DFT results

transition-state theory on CCSD(T)//PBE0-D3(BJ) gives the gas-phase reaction GeH3(OiPr) → GeH4 + Me2CO (remark: not checked against measurements) a base-10 logarithm of the high-pressure limiting rate constant (in s⁻¹) at 200 °C of -16.6, a base-10 logarithm of the high-pressure limiting rate constant (in s⁻¹) at 300 °C of -11.5 and a base-10 logarithm of the high-pressure limiting rate constant (in s⁻¹) at 400 °C of -7.8.
transition-state theory on PBE0-D3(BJ) gives the gas-phase reaction GaMe2(NHtBu) → GaMe2(NH2) + Me2C=CH2 (remark: not checked against measurements) a base-10 logarithm of the high-pressure limiting rate constant (in s⁻¹) at 200 °C of -17.8, a base-10 logarithm of the high-pressure limiting rate constant (in s⁻¹) at 300 °C of -12.3 and a base-10 logarithm of the high-pressure limiting rate constant (in s⁻¹) at 400 °C of -8.4.
transition-state theory on ωB97M-V//PBE0-D3(BJ) gives the gas-phase reaction Ga(OEt)3 → GaH(OEt)2 + MeCHO (remark: not checked against measurements) a base-10 logarithm of the high-pressure limiting rate constant (in s⁻¹) at 200 °C of -3.2, a base-10 logarithm of the high-pressure limiting rate constant (in s⁻¹) at 300 °C of -0.2 and a base-10 logarithm of the high-pressure limiting rate constant (in s⁻¹) at 400 °C of 1.9.
transition-state theory on r2SCAN-D4//PBE0-D3(BJ) predicts that the gas-phase reaction Mo(NMe2)4 → MoH(NMe2)3 + MeN=CH2 (remark: not checked against measurements; the saddle lies below the separated products; a ground state's spin is unsure; the products need a change of spin) has a base-10 logarithm of the high-pressure limiting rate constant (in s⁻¹) at 200 °C of 2.3, a base-10 logarithm of the high-pressure limiting rate constant (in s⁻¹) at 300 °C of 4.7 and a base-10 logarithm of the high-pressure limiting rate constant (in s⁻¹) at 400 °C of 6.1.
transition-state theory on CCSD(T)//PBE0-D3(BJ) gives the gas-phase reaction Si(iBu)Cl3 → SiHCl3 + Me2C=CH2 (remark: not checked against measurements) a base-10 logarithm of the high-pressure limiting rate constant (in s⁻¹) at 200 °C of -20.2, a base-10 logarithm of the high-pressure limiting rate constant (in s⁻¹) at 300 °C of -14.4 and a base-10 logarithm of the high-pressure limiting rate constant (in s⁻¹) at 400 °C of -10.3.
transition-state theory on r2SCAN-D4//ωB97M-V gives the gas-phase reaction GaH2(tBu) → GaH + isobutane (remark: not checked against measurements) a base-10 logarithm of the high-pressure limiting rate constant (in s⁻¹) at 200 °C of -9.1, a base-10 logarithm of the high-pressure limiting rate constant (in s⁻¹) at 300 °C of -5.3 and a base-10 logarithm of the high-pressure limiting rate constant (in s⁻¹) at 400 °C of -2.5.
transition-state theory on PBE0-D3(BJ) predicts that the gas-phase reaction Zr(tBu)4 → ZrH(tBu)3 + Me2C=CH2 (remark: not checked against measurements) has a base-10 logarithm of the high-pressure limiting rate constant (in s⁻¹) at 200 °C of -3.1, a base-10 logarithm of the high-pressure limiting rate constant (in s⁻¹) at 300 °C of -0.2 and a base-10 logarithm of the high-pressure limiting rate constant (in s⁻¹) at 400 °C of 1.8.
transition-state theory on PBE0-D3(BJ) predicts that the gas-phase reaction Zn(NiPr2)2 → Zn(NHiPr)(NiPr2) + propene (remark: not checked against measurements) has a base-10 logarithm of the high-pressure limiting rate constant (in s⁻¹) at 200 °C of -14.3, a base-10 logarithm of the high-pressure limiting rate constant (in s⁻¹) at 300 °C of -9.4 and a base-10 logarithm of the high-pressure limiting rate constant (in s⁻¹) at 400 °C of -5.9.
transition-state theory on r2SCAN-D4//PBE0-D3(BJ) gives the gas-phase reaction Sr(OtBu)2 → Sr(OH)(OtBu) + Me2C=CH2 (remark: not checked against measurements) a base-10 logarithm of the high-pressure limiting rate constant (in s⁻¹) at 200 °C of -14.6, a base-10 logarithm of the high-pressure limiting rate constant (in s⁻¹) at 300 °C of -9.8 and a base-10 logarithm of the high-pressure limiting rate constant (in s⁻¹) at 400 °C of -6.3.
transition-state theory on PBE0-D3(BJ) predicts that the gas-phase reaction VO(OiPr)3 → V(O)H(OiPr)2 + Me2CO (remark: not checked against measurements) has a base-10 logarithm of the high-pressure limiting rate constant (in s⁻¹) at 200 °C of -8.5, a base-10 logarithm of the high-pressure limiting rate constant (in s⁻¹) at 300 °C of -4.5 and a base-10 logarithm of the high-pressure limiting rate constant (in s⁻¹) at 400 °C of -1.6.
transition-state theory on ωB97M(2)//PBE0-D3(BJ) gives the gas-phase reaction GaCl2(NHiPr) → GaCl2(NH2) + propene (remark: not checked against measurements; the program warned about an electronic state) a base-10 logarithm of the high-pressure limiting rate constant (in s⁻¹) at 200 °C of -22.5, a base-10 logarithm of the high-pressure limiting rate constant (in s⁻¹) at 300 °C of -16.2 and a base-10 logarithm of the high-pressure limiting rate constant (in s⁻¹) at 400 °C of -11.8.
transition-state theory on CCSD(T)//PBE0-D3(BJ) predicts that the gas-phase reaction P(tBu)3 → PH(tBu)2 + Me2C=CH2 (remark: not checked against measurements) has a base-10 logarithm of the high-pressure limiting rate constant (in s⁻¹) at 200 °C of -17.0, a base-10 logarithm of the high-pressure limiting rate constant (in s⁻¹) at 300 °C of -11.5 and a base-10 logarithm of the high-pressure limiting rate constant (in s⁻¹) at 400 °C of -7.6.
transition-state theory on CCSD(T)//PBE0-D3(BJ) gives the gas-phase reaction GeCl3(OiPr) → GeHCl3 + Me2CO (remark: not checked against measurements) a base-10 logarithm of the high-pressure limiting rate constant (in s⁻¹) at 200 °C of -16.0, a base-10 logarithm of the high-pressure limiting rate constant (in s⁻¹) at 300 °C of -10.9 and a base-10 logarithm of the high-pressure limiting rate constant (in s⁻¹) at 400 °C of -7.3.
transition-state theory on ωB97M(2)//PBE0-D3(BJ) predicts that the gas-phase reaction Mo(OiPr)6 → Mo(OH)(OiPr)5 + propene (remark: not checked against measurements) has a base-10 logarithm of the high-pressure limiting rate constant (in s⁻¹) at 200 °C of -11.0, a base-10 logarithm of the high-pressure limiting rate constant (in s⁻¹) at 300 °C of -6.7 and a base-10 logarithm of the high-pressure limiting rate constant (in s⁻¹) at 400 °C of -3.6.
transition-state theory on ωB97M-V//PBE0-D3(BJ) gives the gas-phase reaction Bi(OEt)3 → Bi(OH)(OEt)2 + C2H4 (remark: not checked against measurements) a base-10 logarithm of the high-pressure limiting rate constant (in s⁻¹) at 200 °C of -14.6, a base-10 logarithm of the high-pressure limiting rate constant (in s⁻¹) at 300 °C of -9.7 and a base-10 logarithm of the high-pressure limiting rate constant (in s⁻¹) at 400 °C of -6.2.
transition-state theory on PBE0-D3(BJ) predicts that the gas-phase reaction Si(NHtBu)(OMe)3 → Si(NH2)(OMe)3 + Me2C=CH2 (remark: not checked against measurements) has a base-10 logarithm of the high-pressure limiting rate constant (in s⁻¹) at 200 °C of -18.0, a base-10 logarithm of the high-pressure limiting rate constant (in s⁻¹) at 300 °C of -12.4 and a base-10 logarithm of the high-pressure limiting rate constant (in s⁻¹) at 400 °C of -8.5.
transition-state theory on ωB97M(2)//PBE0-D3(BJ) gives the gas-phase reaction AlH2(tBu) → AlH + isobutane (remark: not checked against measurements) a base-10 logarithm of the high-pressure limiting rate constant (in s⁻¹) at 200 °C of -14.2, a base-10 logarithm of the high-pressure limiting rate constant (in s⁻¹) at 300 °C of -9.5 and a base-10 logarithm of the high-pressure limiting rate constant (in s⁻¹) at 400 °C of -6.1.
transition-state theory on CCSD(T)//PBE0-D3(BJ) predicts that the gas-phase reaction As(NMe2)3 → AsH(NMe2)2 + MeN=CH2 (remark: not checked against measurements) has a base-10 logarithm of the high-pressure limiting rate constant (in s⁻¹) at 200 °C of -22.0, a base-10 logarithm of the high-pressure limiting rate constant (in s⁻¹) at 300 °C of -15.8 and a base-10 logarithm of the high-pressure limiting rate constant (in s⁻¹) at 400 °C of -11.4.
transition-state theory on ωB97M(2)//PBE0-D3(BJ) gives the gas-phase reaction BMe2(NEt2) → BMe2(NHEt) + C2H4 (remark: not checked against measurements) a base-10 logarithm of the high-pressure limiting rate constant (in s⁻¹) at 200 °C of -25.2, a base-10 logarithm of the high-pressure limiting rate constant (in s⁻¹) at 300 °C of -18.4 and a base-10 logarithm of the high-pressure limiting rate constant (in s⁻¹) at 400 °C of -13.6.
transition-state theory on r2SCAN-D4//PBE0-D3(BJ) gives the gas-phase reaction TaCl4(NEtMe) → TaHCl4 + MeN=CHMe (remark: not checked against measurements; the saddle lies below the separated products) a base-10 logarithm of the high-pressure limiting rate constant (in s⁻¹) at 200 °C of -4.5, a base-10 logarithm of the high-pressure limiting rate constant (in s⁻¹) at 300 °C of -1.4 and a base-10 logarithm of the high-pressure limiting rate constant (in s⁻¹) at 400 °C of 0.7.
transition-state theory on ωB97M(2)//PBE0-D3(BJ) gives the gas-phase reaction As(NiPr2)3 → As(NHiPr)(NiPr2)2 + propene (remark: not checked against measurements) a base-10 logarithm of the high-pressure limiting rate constant (in s⁻¹) at 200 °C of -16.0, a base-10 logarithm of the high-pressure limiting rate constant (in s⁻¹) at 300 °C of -10.8 and a base-10 logarithm of the high-pressure limiting rate constant (in s⁻¹) at 400 °C of -7.1.
transition-state theory on r2SCAN-D4//PBE0-D3(BJ) gives the gas-phase reaction ZnCl(NEtMe) → ZnCl(NHMe) + C2H4 (remark: not checked against measurements) a base-10 logarithm of the high-pressure limiting rate constant (in s⁻¹) at 200 °C of -15.1, a base-10 logarithm of the high-pressure limiting rate constant (in s⁻¹) at 300 °C of -10.1 and a base-10 logarithm of the high-pressure limiting rate constant (in s⁻¹) at 400 °C of -6.6.
transition-state theory on r2SCAN-D4//PBE0-D3(BJ) gives the gas-phase reaction GeH3(NCO) → GeH2 + HNCO (remark: not checked against measurements) a base-10 logarithm of the high-pressure limiting rate constant (in s⁻¹) at 200 °C of -11.9, a base-10 logarithm of the high-pressure limiting rate constant (in s⁻¹) at 300 °C of -7.4 and a base-10 logarithm of the high-pressure limiting rate constant (in s⁻¹) at 400 °C of -4.3.
transition-state theory on PBE0-D3(BJ) gives the gas-phase reaction GeCl3(OtBu) → GeCl3(OH) + Me2C=CH2 (remark: not checked against measurements) a base-10 logarithm of the high-pressure limiting rate constant (in s⁻¹) at 200 °C of -7.1, a base-10 logarithm of the high-pressure limiting rate constant (in s⁻¹) at 300 °C of -3.4 and a base-10 logarithm of the high-pressure limiting rate constant (in s⁻¹) at 400 °C of -0.8.
transition-state theory on r2SCAN-D4//PBE0-D3(BJ) predicts that the gas-phase reaction Si(iBu)F3 → SiHF3 + Me2C=CH2 (remark: not checked against measurements) has a base-10 logarithm of the high-pressure limiting rate constant (in s⁻¹) at 200 °C of -18.7, a base-10 logarithm of the high-pressure limiting rate constant (in s⁻¹) at 300 °C of -13.2 and a base-10 logarithm of the high-pressure limiting rate constant (in s⁻¹) at 400 °C of -9.3.
transition-state theory on PBE0-D3(BJ) gives the gas-phase reaction SbH2Et → SbH3 + C2H4 (remark: not checked against measurements) a base-10 logarithm of the high-pressure limiting rate constant (in s⁻¹) at 200 °C of -12.9, a base-10 logarithm of the high-pressure limiting rate constant (in s⁻¹) at 300 °C of -8.2 and a base-10 logarithm of the high-pressure limiting rate constant (in s⁻¹) at 400 °C of -5.0.
transition-state theory on ωB97M(2)//PBE0-D3(BJ) gives the gas-phase reaction AlMe2(O2CH) → AlHMe2 + CO2 (remark: not checked against measurements) a base-10 logarithm of the high-pressure limiting rate constant (in s⁻¹) at 200 °C of -6.9, a base-10 logarithm of the high-pressure limiting rate constant (in s⁻¹) at 300 °C of -3.3 and a base-10 logarithm of the high-pressure limiting rate constant (in s⁻¹) at 400 °C of -0.7.
transition-state theory on CCSD(T)//PBE0-D3(BJ) gives the gas-phase reaction SbH2(vinyl) → SbH + C2H4 (remark: not checked against measurements; the products need a change of spin) a base-10 logarithm of the high-pressure limiting rate constant (in s⁻¹) at 200 °C of -2.6, a base-10 logarithm of the high-pressure limiting rate constant (in s⁻¹) at 300 °C of 0.2 and a base-10 logarithm of the high-pressure limiting rate constant (in s⁻¹) at 400 °C of 2.2.
transition-state theory on ωB97M(2)//PBE0-D3(BJ) gives the gas-phase reaction V(OiPr)4 → V(OH)(OiPr)3 + propene (remark: not checked against measurements) a base-10 logarithm of the high-pressure limiting rate constant (in s⁻¹) at 200 °C of -13.4, a base-10 logarithm of the high-pressure limiting rate constant (in s⁻¹) at 300 °C of -8.6 and a base-10 logarithm of the high-pressure limiting rate constant (in s⁻¹) at 400 °C of -5.2.
transition-state theory on ωB97M(2)//PBE0-D3(BJ) gives the gas-phase reaction InH2(NEt2) → InH + HNEt2 (remark: not checked against measurements) a base-10 logarithm of the high-pressure limiting rate constant (in s⁻¹) at 200 °C of -8.8, a base-10 logarithm of the high-pressure limiting rate constant (in s⁻¹) at 300 °C of -4.9 and a base-10 logarithm of the high-pressure limiting rate constant (in s⁻¹) at 400 °C of -2.2.
transition-state theory on ωB97M(2)//PBE0-D3(BJ) predicts that the gas-phase reaction Si(nPr)(OMe)3 → SiH(nPr)(OMe)2 + HCHO (remark: not checked against measurements) has a base-10 logarithm of the high-pressure limiting rate constant (in s⁻¹) at 200 °C of -21.8, a base-10 logarithm of the high-pressure limiting rate constant (in s⁻¹) at 300 °C of -15.7 and a base-10 logarithm of the high-pressure limiting rate constant (in s⁻¹) at 400 °C of -11.5.
transition-state theory on r2SCAN-D4//PBE0-D3(BJ) predicts that the gas-phase reaction MoHCl3(NCMe)2 → MoCl2(NCMe)2 + HCl (NCMe: acetonitrile) (remark: not checked against measurements; the products need a change of spin) has a base-10 logarithm of the high-pressure limiting rate constant (in s⁻¹) at 200 °C of -0.4, a base-10 logarithm of the high-pressure limiting rate constant (in s⁻¹) at 300 °C of 2.2 and a base-10 logarithm of the high-pressure limiting rate constant (in s⁻¹) at 400 °C of 3.9.